We ran AM05 on trigonal Y2Ni4In3 intermetallic in P-3m1, #164 and found that its calculated band gap E_g is 0.00 eV.
When rhombohedral sodium beryllium zinc phosphide (NaBe2Zn2P3) in R-3m, #166 (ordered R-3m structure with 100% unlike-atom pairs) is calculated with HSE06, the calculated band gap E_g is 0.78 eV.
When triclinic InHO in P-1, #2 is calculated with r²SCANh, the calculated lowest direct bandgap is 1.766 eV.
We ran PBEsol on hexagonal zirconium manganese gallium carbide (ZrMnGaC) in P-6m2, #187 and found that its net spin moment is 0.32 μ_B/atom.
When PbFCl-type LaSF (+1% biaxial strain parallel to (001), zero out-of-plane strain) is calculated with PBEsol, the mean nearest-neighbour distance is 2.683 angstrom, the minimum first-shell distance around La is 2.572 angstrom and the longest La–neighbour distance in the first coordination sphere is 2.572 angstrom.
We ran PET-OMAD-S+D3(BJ) (machine-learned potential) on trigonal cesium tin bismuth bromide (CsSnBiBr6) in P312, #149 (remark: doubtful: it relaxed to a cell whose proportions differ from the given one's by over 8%) and found that its average volume per atom is 38.5 Å3/atom.
We ran r2SCAN on TiMo4Al in C2/m (-0.75% uniaxial strain along [001]) and found that its average volume per atom is 15.6 Å3/atom.
When orthorhombic PbCu2S2Te in Imm2, #44 (pressure: 0.5 GPa) is calculated with HSE06, the density of states within about 0.2 eV of the Fermi energy is 0.568 states/eV per atom.